W2TiS5Te [Cm, No. 8] ((001)-plane biaxial strain: +1%) was studied in rev-vdW-DF2, where its energy relative to the unstrained cell equals 1.295 meV/atom and its mean in-plane stress, positive in tension equals 1.012 GPa. Within DFT-r2SCAN, In5BAs6 [Pm] (+2% biaxial strain in the (001) plane, other dimensions held) is found to have an energy relative to the unstrained cell of 8.649 meV/atom and a mean in-plane stress, positive in tension of 2.645 GPa. Hf3CdC2 [P63/mmc, No. 194] ((11-20)-plane biaxial strain: +1.6%) was studied in PET-OMAD-S (machine-learned potential), where its energy relative to the unstrained cell equals 6.484 meV/atom and its mean in-plane stress, positive in tension equals 4.041 GPa. Within PET-OMAD-S (machine-learned potential), AgZnIn2 [R-3m, No. 166] (+2.4% biaxial strain in (0001), no Poisson relaxation) is found to have an energy relative to the unstrained cell of 7.969 meV/atom and a mean in-plane stress, positive in tension of 2.483 GPa. Within PET-OMAD-S (machine-learned potential), Cd5Zn2S6Se [R3m, No. 160] (-3% [0001] uniaxial strain, lateral dimensions fixed) is found to have an energy relative to the unstrained cell of 7.029 meV/atom and a uniaxial stress, positive in tension of -3.213 GPa. Within GFN1-xTB (tight binding), Sn4Ge3Si3 [Imm2, No. 44] (-4.5% biaxial strain in (001), no Poisson relaxation) is found to have an energy relative to the unstrained cell of 56.62 meV/atom and a mean in-plane stress, positive in tension of -8.306 GPa. Within PET-OMat-S (machine-learned potential), CsMnC3N3 [Fm-3m, No. 225] (under uniaxial strain of -0.75% in the [111] direction) is found to have an energy relative to the unstrained cell of 0.073 meV/atom and a uniaxial stress, positive in tension of -0.188 GPa. cubic CsPbCl3 [Pm-3m] (+1% biaxial strain in the (001) plane, other dimensions held) was studied in CHGNet 0.3.0 (machine-learned potential), where its energy relative to the unstrained cell equals 1.214 meV/atom and its mean in-plane stress, positive in tension equals 0.500 GPa. YP5 [P21/m] (+3% uniaxial strain along [100]) was studied in MACE-MPA-0+D3(BJ) (machine-learned potential), where its energy relative to the unstrained cell equals 2.346 meV/atom and its uniaxial stress, positive in tension equals 1.362 GPa. Cu4AgAl5 [P4/mmm, No. 123] (under uniaxial strain of -1.2% in the [110] direction) was studied in DFT-r2SCAN (remark: doubtful: the k-mesh, or the interpolation on it, may be too coarse), where its energy relative to the unstrained cell equals 0.563 meV/atom and its uniaxial stress, positive in tension equals -1.235 GPa. Within PET-MAD-S 1.6 (machine-learned potential), Ta3W2Mo3 [Imm2, No. 44] ((010)-plane biaxial strain: -0.5%) is found to have an energy relative to the unstrained cell of 0.919 meV/atom and a mean in-plane stress, positive in tension of -1.700 GPa. cubic double perovskite Sr2AlNbO6 ((111)-plane biaxial strain: +0.75%) was studied in DFT-PBEsol, where its energy relative to the unstrained cell equals 1.540 meV/atom and its mean in-plane stress, positive in tension equals 2.783 GPa. Within PET-OMat-S (machine-learned potential), Y3Sc2SiTe5 [C2/m, No. 12] (+1.6% biaxial strain in (010), no Poisson relaxation) is found to have an energy relative to the unstrained cell of 5.372 meV/atom and a mean in-plane stress, positive in tension of 1.747 GPa. Within MACE-MPA-0 (machine-learned potential), Li2Ba2BiSb [Imma, No. 74] ((001)-plane biaxial strain: +2%) is found to have an energy relative to the unstrained cell of 4.685 meV/atom and a mean in-plane stress, positive in tension of 1.133 GPa. InSc2Al4N7 [R3m] (+2% biaxial strain in the (0001) plane) was studied in PET-MAD-S 1.6 (machine-learned potential), where its energy relative to the unstrained cell equals 10.94 meV/atom and its mean in-plane stress, positive in tension equals 6.966 GPa. Within MACE-MPA-0 (machine-learned potential), AlB2-type CrB2 [P6/mmm, No. 191] ((0001)-plane biaxial strain: +2%) is found to have an energy relative to the unstrained cell of 12.60 meV/atom and a mean in-plane stress, positive in tension of 13.16 GPa. Within DFT-PBEsol, Sr2ScTaO6 [P4/mmm, No. 123] (under uniaxial strain of +0.5% in the [001] direction) is found to have an energy relative to the unstrained cell of 0.225 meV/atom and a uniaxial stress, positive in tension of 1.393 GPa. CaK2Se2 [P-3m1, No. 164] ((10-10)-plane biaxial strain: +0.8%) was studied in DFT-r2SCAN, where its energy relative to the unstrained cell equals 0.361 meV/atom and its mean in-plane stress, positive in tension equals 0.269 GPa. Within PET-OMat-S (machine-learned potential), orthorhombic WP (+5.4% [001]/[100] shear strain) is found to have an energy relative to the unstrained cell of 19.50 meV/atom and a shear stress of 7.822 GPa. Zr3Au2In [P4/mmm] (-1% uniaxial strain along [001]) was studied in DFT (LDA) (remark: doubtful), where its energy relative to the unstrained cell equals 0.304 meV/atom. Within SevenNet-l3i5 (machine-learned potential), CuAuSn [I4/mmm, No. 139] ((001)-plane biaxial strain: +1%) is found to have an energy relative to the unstrained cell of 0.998 meV/atom and a mean in-plane stress, positive in tension of 0.838 GPa. Within DFT-r2SCAN, V3Ni [Pm-3n, No. 223] ((001)-plane biaxial strain: +1.2%) (remark: doubtful) is found to have an energy relative to the unstrained cell of 4.882 meV/atom. CuCo2Al3 [I4/mmm, No. 139] (+2.25% [100]/[001] shear strain) was studied in PET-OMAD-S (machine-learned potential), where its energy relative to the unstrained cell equals 2.356 meV/atom and its shear stress equals 2.853 GPa. CdTl4P4Se [R3m, No. 160] (under uniaxial strain of +2.4% in the [1-100] direction) was studied in BEEF-vdW, where its energy relative to the unstrained cell equals 2.772 meV/atom and its uniaxial stress, positive in tension equals 1.311 GPa.